Simulation summary

According to LC-ωPBE-D3(BJ)/SMD//B3LYP-D4, the aqueous cleavage of the Hf-O bond of Hf(OH)3-OAl(OH)2(H2O) (a cluster model of doped or mixed HfO2) by OH⁻ (with 3 extra water molecules treated explicitly, 1 mol L⁻¹ etchant, via hydrolysis) (remark: this method missed its lab check; the metal has fewer neighbors than in many solids, so may react far more easily than its film; the metal may hold too few waters; ωB97M-V's barriers on metals are below measured ones; forms with a further bridge, which can be much lower, were left out) has an overall free-energy barrier ΔG‡ (25 °C, largest climb from the reactants or any earlier minimum) of 45.8 kJ mol⁻¹ and a log10(k_Eyring/s⁻¹) per bond at 25 °C with 1 mol/L etchant of 4.8.
According to PBE0-D3(BJ)/SMD//B3LYP-D4, the breaking of the silicon-silicon bond in Si(OH)3-SiH3 (a molecular model of silicon) by the H2F3⁻ ion in water (with 3 extra explicit water molecules and 1 M etchant, via an associative route) (remark: this method missed its lab check) has an overall free-energy barrier ΔG‡ (25 °C, largest climb from the reactants or any earlier minimum) of 54.8 kJ mol⁻¹ and a log10(k_Eyring/s⁻¹) per bond at 25 °C with 1 mol/L etchant of 3.2.
According to r²SCAN-D4/SMD//B3LYP-D4, the oxidative attack of H2O2 on the Ge–Si bond of the GeH3–SiH3 cluster model of SiGe in water (1 M etchant plus 3 more explicit water molecules, one-step oxidation channel, not the lowest channel identified) (remark: this method missed its lab check; ωB97M-V's barriers for Ge and SiGe are far above those from measured etch rates) has an overall free-energy barrier ΔG‡ (25 °C, largest climb from the reactants or any earlier minimum) of 85.0 kJ mol⁻¹.
According to PBE0-D3(BJ)/SMD//B3LYP-D4, the aqueous cleavage of the Si-Si bond of SiH2-SiH2 in the ring SiH2(SiH2)3 (a cluster model of amorphous silicon) by F⁻ (3 further explicit waters, etchant at 1 mol/L, an alternative to the lowest path found, associative path) (remark: this method missed its lab check) has an overall free-energy barrier ΔG‡ (25 °C, largest climb from the reactants or any earlier minimum) of 59.6 kJ mol⁻¹.
At the r²SCAN-D4/SMD//B3LYP-D4 level, Ge-Si bond oxidation in SiGe (modeled as a GeHF2-SiH3 cluster) by peracetic acid (PAA) in aqueous solution (3 additional explicit water molecules, 1 M etchant, stepwise oxidation, alternative to the lowest pathway found) (remark: this method missed its lab check; ωB97M-V's barriers for Ge and SiGe are far above those from measured etch rates) shows an overall free-energy barrier ΔG‡ (25 °C, largest climb from the reactants or any earlier minimum) of 72.5 kJ mol⁻¹.
According to ωB97M-V/C-PCM//B3LYP-D4, the aqueous cleavage of the Si-H bond of Si(OH)2F-H by OH⁻ (3 further explicit waters, etchant at 1 mol/L, an alternative to the lowest path found, associative path) (remark: this method missed its lab check) has an overall free-energy barrier ΔG‡ (25 °C, largest climb from the reactants or any earlier minimum) of 57.6 kJ mol⁻¹.
According to ωB97M-V/C-PCM//B3LYP-D4, the aqueous oxidation of the Si-Si bond of SiH(SiH3)2-SiH3 (a cluster model of silicon) by peracetic acid (3 further explicit waters, etchant at 1 mol/L, one-step oxidation) (remark: this method missed its lab check) has an overall free-energy barrier ΔG‡ (25 °C, largest climb from the reactants or any earlier minimum) of 121.2 kJ mol⁻¹ and a log10(k_Eyring/s⁻¹) per bond at 25 °C with 1 mol/L etchant of -8.4.
At the r²SCAN-D4/SMD//B3LYP-D4 level, the aqueous cleavage of the Si-H bond of Si(AsH2)(SiH3)(OH)-H (a cluster model of silicon with arsenic) by OH⁻ (with 3 extra explicit water molecules and 1 M etchant, via an associative route) (remark: this method missed its lab check) shows an overall free-energy barrier ΔG‡ (25 °C, largest climb from the reactants or any earlier minimum) of 56.2 kJ mol⁻¹ and a log10(k_Eyring/s⁻¹) per bond at 25 °C with 1 mol/L etchant of 2.9.
According to LC-ωPBE-D3(BJ)/SMD//B3LYP-D4, the aqueous cleavage of the Sn-O bond of Sn(OH)3-OSn(OH)3 (a cluster model of SnO2) by acid hydrolysis with H3O⁺ (4 further explicit waters, etchant at 1 mol/L, hydrolysis) (remark: this method missed its lab check; the metal has fewer neighbors than in many solids, so may react far more easily than its film; the metal may hold too few waters; ωB97M-V's barriers on metals are below measured ones; forms with a further bridge, which can be much lower, were left out) has an overall free-energy barrier ΔG‡ (25 °C, largest climb from the reactants or any earlier minimum) of 45.0 kJ mol⁻¹ and a log10(k_Eyring/s⁻¹) per bond at 25 °C with 1 mol/L etchant of 4.9.
According to ωB97M-V/C-PCM//B3LYP-D4, the aqueous cleavage of the Si-C bond of Si(OH)F2-CH3 (a cluster model of a low-k organosilicate) by HF (3 further explicit waters, etchant at 1 mol/L, associative path) (remark: this method missed its lab check) has an overall free-energy barrier ΔG‡ (25 °C, largest climb from the reactants or any earlier minimum) of 154.7 kJ mol⁻¹ and a log10(k_Eyring/s⁻¹) per bond at 25 °C with 1 mol/L etchant of -14.3.
At the r²SCAN-D4/SMD//B3LYP-D4 level, H2PO4⁻-assisted hydrolysis of the Si–N bond in Si(NHSiH3)2F-NHSiH3 (a silicon nitride cluster model) in aqueous solution (with 3 extra explicit water molecules and 1 M etchant, via an associative route) (remark: this method missed its lab check; ωB97M-V's Si-N barriers are far below those from measured etch rates) shows an overall free-energy barrier ΔG‡ (25 °C, largest climb from the reactants or any earlier minimum) of 40.0 kJ mol⁻¹ and a log10(k_Eyring/s⁻¹) per bond at 25 °C with 1 mol/L etchant of 5.8.
At the LC-ωPBE-D3(BJ)/SMD//B3LYP-D4 level, the aqueous SiF3-H + OH⁻ reaction (Si-H bond broken) (3 additional explicit water molecules, 1 M etchant, associative pathway, not the lowest path found) (remark: this method missed its lab check; rough, as a constrained structure stands in for a saddle) shows an overall free-energy barrier ΔG‡ (25 °C, largest climb from the reactants or any earlier minimum) of 94.6 kJ mol⁻¹.
At the LC-ωPBE-D3(BJ)/SMD//B3LYP-D4 level, the breaking of the silicon–silicon bond in SiH(SiH3)2-SiH3 (a molecular model of silicon) by HF together with HCl in water (explicit solvation by 3 extra waters, 1 molar etchant in preassociated form, direct channel, not via an adduct) (remark: this method missed its lab check) shows an overall free-energy barrier ΔG‡ (25 °C, largest climb from the reactants or any earlier minimum) of 142.0 kJ mol⁻¹ and a log10(k_Eyring/s⁻¹) per bond at 25 °C with 1 mol/L pre-associated etchant of -12.1.
According to PBE0-D3(BJ)/SMD//B3LYP-D4, aqueous-phase Si–C bond cleavage by H2O in Si(OH)2F-CH2SiH3 (SiC or SiCO cluster model) (in neat water with 3 additional explicit waters, associative route) (remark: this method missed its lab check) has an overall free-energy barrier ΔG‡ (25 °C, largest climb from the reactants or any earlier minimum) of 165.7 kJ mol⁻¹ and a log10 of the per-bond transition state theory rate in s⁻¹ at 25 °C in pure H2O of -16.2.
According to PBE0-D3(BJ)/SMD//B3LYP-D4, the aqueous cleavage of the Si-O bond of Si(CH(CH3)2)(OH)2-OSiH3 (a cluster model of a low-k film or a silane's monolayer) by HF (with 3 extra explicit water molecules and 1 M etchant, via an associative route) (remark: this method missed its lab check) has an overall free-energy barrier ΔG‡ (25 °C, largest climb from the reactants or any earlier minimum) of 69.4 kJ mol⁻¹ and a log10(k_Eyring/s⁻¹) per bond at 25 °C with 1 mol/L etchant of 0.6.
At the LC-ωPBE-D3(BJ)/SMD//B3LYP-D4 level, Si–N bond scission by aqueous HF in the presence of H3O⁺ for the SiH(NH2)2–NHSiH3 cluster model of H-rich SiN_x or polysilazane (3 further explicit waters, etchant at 1 mol/L, its parts already together, a second alternative to the lowest path found, associative path) (remark: this method missed its lab check; ωB97M-V's Si-N barriers are far below those from measured etch rates) shows an overall free-energy barrier ΔG‡ (25 °C, largest climb from the reactants or any earlier minimum) of 31.5 kJ mol⁻¹.
At the r²SCAN-D4/SMD//B3LYP-D4 level, the aqueous cleavage of the Si-O bond of Si(OSiH3)(OH)2-OSiH3 (a cluster model of SiO2) by HF with HCl (3 further explicit waters, etchant at 1 mol/L, its parts already together, associative path) (remark: this method missed its lab check) shows an overall free-energy barrier ΔG‡ (25 °C, largest climb from the reactants or any earlier minimum) of 57.3 kJ mol⁻¹ and a log10(k_Eyring/s⁻¹) per bond at 25 °C with 1 mol/L pre-associated etchant of 2.8.
At the ωB97M-V/SMD//B3LYP-D4 level, Si–H bond cleavage in the silicon cluster model SiH(SiH3)2-H by HF2⁻ in aqueous solution (with 6 extra explicit water molecules and 1 M etchant, via an associative route) (remark: this method missed its lab check) shows an overall free-energy barrier ΔG‡ (25 °C, largest climb from the reactants or any earlier minimum) of 84.9 kJ mol⁻¹, a log10(k_Eyring/s⁻¹) per bond at 25 °C with 1 mol/L etchant of -2.1 and a common logarithm of the per-bond second-order rate constant k2 in L mol⁻¹ s⁻¹ (Eyring theory, 25 °C, infinite dilution) of -2.1.
At the LC-ωPBE-D3(BJ)/SMD//B3LYP-D4 level, the aqueous cleavage of the Si-O bond of Si(OSiH3)2F-OSiH3 (a cluster model of SiO2) by water (3 further explicit waters, in pure water, associative path) (remark: this method missed its lab check) shows an overall free-energy barrier ΔG‡ (25 °C, largest climb from the reactants or any earlier minimum) of 61.6 kJ mol⁻¹ and a log10 of the per-bond transition state theory rate in s⁻¹ at 25 °C in pure H2O of 2.0.
At the PBE0-D3(BJ)/SMD//B3LYP-D4 level, Si-H scission by HF2⁻ (aq., Si(OSiH3)(SiH3)2-H cluster for native Si oxide) (with 3 extra explicit water molecules and 1 M etchant, via an associative route) (remark: this method missed its lab check; rough, as its top isn't a saddle) shows an overall free-energy barrier ΔG‡ (25 °C, largest climb from the reactants or any earlier minimum) of 88.3 kJ mol⁻¹ and a log10(k_Eyring/s⁻¹) per bond at 25 °C with 1 mol/L etchant of -2.7.
According to LC-ωPBE-D3(BJ)/SMD//B3LYP-D4, HF-mediated Hf–O bond scission in the HfO2 model cluster Hf(OH)3-OHf(OH)3 in water (explicit solvation by 3 further H2O, 1 mol dm⁻³ etchant, mechanism in which the metal first coordinates the new ligand) (remark: this method missed its lab check; the metal has fewer neighbors than in many solids, so may react far more easily than its film; the metal may hold too few waters; ωB97M-V's barriers on metals are below measured ones; forms with a further bridge, which can be much lower, were left out) has an overall free-energy barrier ΔG‡ (25 °C, largest climb from the reactants or any earlier minimum) of 57.1 kJ mol⁻¹ and a log10(k_Eyring/s⁻¹) per bond at 25 °C with 1 mol/L etchant of 2.8.
At the ωB97M-V/C-PCM//B3LYP-D4 level, the aqueous oxidation of the Si-Si bond of Si(OSiH3)2(SiH3)-SiH3 (a cluster model of silicon under its native oxide) by H2O2 (with 3 extra water molecules treated explicitly, 1 mol L⁻¹ etchant, oxidation via a multistep mechanism) (remark: this method missed its lab check) shows an overall free-energy barrier ΔG‡ (25 °C, largest climb from the reactants or any earlier minimum) of 113.1 kJ mol⁻¹ and a log10(k_Eyring/s⁻¹) per bond at 25 °C with 1 mol/L etchant of -7.0.
According to r²SCAN-D4/SMD//B3LYP-D4, aqueous-phase Si–N bond breaking by HCl in silicon nitride modeled by the SiF3-N(SiH3)2 cluster (associative mechanism, 3 additional explicit waters, preformed etchant complex at 1 mol/L) (remark: this method missed its lab check; ωB97M-V's Si-N barriers are far below those from measured etch rates) has an overall free-energy barrier ΔG‡ (25 °C, largest climb from the reactants or any earlier minimum) of 51.9 kJ mol⁻¹ and a log10(k_Eyring/s⁻¹) per bond at 25 °C with 1 mol/L pre-associated etchant of 3.7.
At the LC-ωPBE-D3(BJ)/SMD//B3LYP-D4 level, the cleavage of the Ge–Ge bond in GeH(GeH3)F-GeH3 (Ge cluster model) by HF in aqueous solution (with 3 extra explicit water molecules and 1 M etchant, via an associative route) (remark: this method missed its lab check; ωB97M-V's barriers for Ge and SiGe are far above those from measured etch rates) shows an overall free-energy barrier ΔG‡ (25 °C, largest climb from the reactants or any earlier minimum) of 163.5 kJ mol⁻¹ and a log10(k_Eyring/s⁻¹) per bond at 25 °C with 1 mol/L etchant of -15.9.
At the PBE0-D3(BJ)/SMD//B3LYP-D4 level, the aqueous cleavage of the Si-N bond of Si(NH2)2F-NHSiH3 (a cluster model of silicon nitride) by water (helped by HF) (3 further explicit waters, etchant at 1 mol/L, associative path) (remark: this method missed its lab check; ωB97M-V's Si-N barriers are far below those from measured etch rates) shows an overall free-energy barrier ΔG‡ (25 °C, largest climb from the reactants or any earlier minimum) of 32.4 kJ mol⁻¹ and a log10(k_Eyring/s⁻¹) per bond at 25 °C with 1 mol/L etchant of 7.1.
At the DLPNO-CCSD(T)/CBS//B3LYP-D4 plus ωB97M-V/SMD solvation level, the aqueous cleavage of the Si-Si bond of Si(SiH3)2(OH)-SiH3 (a cluster model of silicon) by acid hydrolysis with H3O⁺ (3 further explicit waters, etchant at 1 mol/L, direct path with no adduct) (remark: this method missed its lab check; probably too high, as the hydronium must stay beside the bond) shows an overall free-energy barrier ΔG‡ (25 °C, largest climb from the reactants or any earlier minimum) of 176.0 kJ mol⁻¹ and a log10(k_Eyring/s⁻¹) per bond at 25 °C with 1 mol/L etchant of -18.0.
At the r²SCAN-D4/SMD//B3LYP-D4 level, the hydrolytic cleavage of the Ge–F bond in Ge(OH)3-F in liquid water (in neat water with 3 additional explicit waters, associative route) (remark: this method missed its lab check) shows an overall free-energy barrier ΔG‡ (25 °C, largest climb from the reactants or any earlier minimum) of 35.0 kJ mol⁻¹ and a log10 of the per-bond transition state theory rate in s⁻¹ at 25 °C in pure H2O of 6.7.
According to r²SCAN-D4/SMD//B3LYP-D4, the aqueous HF + H3O⁺ etch step on SiN_x (cage cluster Si4(NH)6, Si-N bond broken at corner SiH-NH, other corners H-passivated) (associative mechanism, 3 additional explicit waters, preformed etchant complex at 1 mol/L) (remark: this method missed its lab check; in ωB97M-V/SMD the path only runs downhill; ωB97M-V's Si-N barriers are far below those from measured etch rates) has an overall free-energy barrier ΔG‡ (25 °C, largest climb from the reactants or any earlier minimum) of 0.0 kJ mol⁻¹ and a log10(k_Eyring/s⁻¹) per bond at 25 °C with 1 mol/L pre-associated etchant of 12.8.
According to r²SCAN-D4/SMD//B3LYP-D4, the aqueous cleavage of the Ge-H bond of GeH(GeH3)2-H (a cluster model of germanium) by water (helped by ethylenediamine) (with 3 extra explicit water molecules and 1 M etchant, via an associative route) (remark: this method missed its lab check; rough, as its top isn't a saddle; ωB97M-V's barriers for Ge and SiGe are far above those from measured etch rates) has an overall free-energy barrier ΔG‡ (25 °C, largest climb from the reactants or any earlier minimum) of 145.2 kJ mol⁻¹ and a log10(k_Eyring/s⁻¹) per bond at 25 °C with 1 mol/L etchant of -12.7.
At the r²SCAN-D4/SMD//B3LYP-D4 level, Ge-Sn bond oxidation in GeSn (modeled as a GeH3-SnH3 cluster) by peracetic acid (PAA) in aqueous solution (3 extra explicit waters, c(etchant) = 1 mol/L, oxidation in one step) (remark: this method missed its lab check; B3LYP-D4 and ωB97M-V disagree, so the saddle may be misplaced) shows an overall free-energy barrier ΔG‡ (25 °C, largest climb from the reactants or any earlier minimum) of 80.6 kJ mol⁻¹ and a log10(k_Eyring/s⁻¹) per bond at 25 °C with 1 mol/L etchant of -1.3.
According to ωB97M-V/C-PCM//B3LYP-D4, Si-Si oxidation in the Si(SiH3)F2-SiH3 silicon cluster model by H2SO5(aq) (3 further explicit waters, etchant at 1 mol/L, its parts already together, an alternative to the lowest path found, one-step oxidation) (remark: this method missed its lab check; a structure keeps a stray imaginary mode) has an overall free-energy barrier ΔG‡ (25 °C, largest climb from the reactants or any earlier minimum) of 110.0 kJ mol⁻¹.
At the r²SCAN-D4/SMD//B3LYP-D4 level, the cleavage of the Si–N bond in the silicon nitride model cluster SiF3-NHSiH3 by aqueous OH⁻ in the presence of N(CH3)4⁺ (associative mechanism, 3 additional explicit waters, preformed etchant complex at 1 mol/L) (remark: this method missed its lab check; ωB97M-V's Si-N barriers are far below those from measured etch rates) shows an overall free-energy barrier ΔG‡ (25 °C, largest climb from the reactants or any earlier minimum) of 47.5 kJ mol⁻¹ and a log10(k_Eyring/s⁻¹) per bond at 25 °C with 1 mol/L pre-associated etchant of 4.5.